Calculated properties

optB88-vdW//r²SCAN+rVV10 gives the reaction O-[C3H9Si]* + HfCp2Me2 → O-Hf(C5H5)2Me* + [C3H9Si]Me (HfCp2Me2 = bis(cyclopentadienyl)dimethylhafnium) at a full inhibitor layer of (dimethylamino)trimethylsilane (bound by SiMe3(NMe2) + H* → SiC3H9* + C2H7N; 2.8 per nm²), less one molecule per cell, on amorphous SiO₂ with 4.1 OH/nm² (1.45 nm² cell) (remark: not checked against measurements; one patch of a glass that a learned potential made; the separated products may be too high; the slab has a lower form) a reaction energy between isolated reactants and isolated products of -0.73 eV.
rev-vdW-DF2 predicts that CHNH₂* → NH₂* + CH* on Mo(110) (remark: not checked against measurements) has a ΔE of reaction with adsorbates at infinite separation of -1.33 eV.
optB88-vdW//rev-vdW-DF2 gives the dissociation of adsorbed CH₃NC(CH₂)NCH₃ into adsorbed CH₃NC(CH₂)NCH₂ and H on Ru(101̄1) (remark: not checked against measurements) a ΔE of reaction with adsorbates at infinite separation of -0.15 eV.
RPBE//rev-vdW-DF2 predicts that Si(CH₃)(OH)* → SiCH₃* + OH* on W(110) (remark: not checked against measurements) has a ΔE of reaction with adsorbates at infinite separation of -0.63 eV.
RPBE//rev-vdW-DF2 gives the reaction Ru(acac)* + H* → Ru* + Hacac* on Ru/Si-terminated CsCl-type RuSi(110) (Hacac: acetylacetone (enol), acac: acetylacetonate) (remark: this method puts whole depositions too far uphill) a ΔE of reaction with adsorbates at infinite separation of 1.53 eV.
rev-vdW-DF2 on r²SCAN+rVV10 geometries gives the reaction Si-H + CH3OH → Si-OCH3 + H2 of one molecule with one Si-H bond in amorphous hydrogenated silicon carbonitride (a-SiCN:H) containing 39 at.% hydrogen (Si₃₆N₂₂C₂₈H₅₄ model) (at one 1.49 Å bond picked for a low product, with the attacked Si bonded to 1 H, 1 N and 2 C, and the leaving H to 1 Si) (remark: the same calculation in r2SCAN+rVV10 missed its lab check on reaction energies; the glass is a bond-switching model) an overall reaction energy from the separated molecule and glass to the reacted glass and gaseous by-product (negative if exothermic) of -1.21 eV.
optB88-vdW//rev-vdW-DF2 predicts that the reaction TiCpCl3* + SiCl3* → TiCpCl2* + SiCl4* on Si-terminated TiSi(210) (axes b < c < a) (remark: this method puts whole depositions too far uphill) has a ΔE of reaction with adsorbates at infinite separation of 1.28 eV.
rev-vdW-DF2 gives the reaction HCHO* → HCO* + H* on Rh(211) (remark: not checked against measurements) a ΔE of reaction with adsorbates at infinite separation of -0.45 eV.
rev-vdW-DF2 gives the surface reaction IrF₆(ads) + H(ads) → IrF₅(ads) + HF(ads) on Ir(111) (remark: this method puts whole depositions too far uphill) a ΔE of reaction with adsorbates at infinite separation of -0.64 eV.
ωB97M-V//r²SCAN+rVV10 gives the reaction [I]* + HfCp(NMe2)3 → NMe2* + [I]Hf(C5H5)(NMe2)2 (HfCp(NMe2)3 = (cyclopentadienyl)tris(dimethylamido)hafnium) at a full inhibitor layer of iodoethane (bound by EtI → C2H5* + I*; 1.7 per nm²), less one molecule per cell, on amorphous HfO₂ with 6.7 OH/nm² (1.19 nm² cell) (remark: not checked against measurements; in the adsorbed product the ligand only bridges to the surface; one patch of a glass that a learned potential made) a reaction energy with the products still adsorbed, referenced to the separated reactants of -0.50 eV.
rev-vdW-DF2//r²SCAN+rVV10 predicts that the reaction BuPO3H2 → C4H10O3P* + H* (by C-H scission; BuPO3H2 = butylphosphonic acid) on clean (0001) surface of cobalt (1.47 nm² cell) (remark: not checked against measurements) has a reaction energy with the products still adsorbed, referenced to the separated reactants of -0.88 eV.
RPBE//rev-vdW-DF2 gives *CH₃N(CH₃)CH₂CH(CH₂)O → *CH₃N(CH₃)CH₂CHCH₂ + *O on theta-CuAl₂(001) (Al-terminated) (remark: not checked against measurements; the surface itself rearranges) a ΔE of reaction with adsorbates at infinite separation of -1.19 eV.